Simulation summary

tetragonal SrMnCuGe₂ in P4₂/mmc, #131 / r2SCAN meta-GGA / largest local moment 3.74 μB / magnetic polarization J 0.00 T / magnitude of the spin polarisation P at the Fermi energy 0.0 % / energy advantage of parallel spin alignment over the best alternative arrangement -83.8 meV per magnetic atom
Ho3NiGe2 in Pnma / r2SCAN meta-GGA / E_f -0.9 eV atom⁻¹
B-type Nd₂O₃ / r2SCAN meta-GGA / crystal density 7.09 g cm⁻³ / formation energy with respect to competing phases 8 meV/atom; vs experimental value: Nd2O3 (P-3m1): density 7.2 g/cm³
cubic Tl₃VSe₄ in I4̄3m, #217 / r2SCAN meta-GGA / E_f -0.7 eV atom⁻¹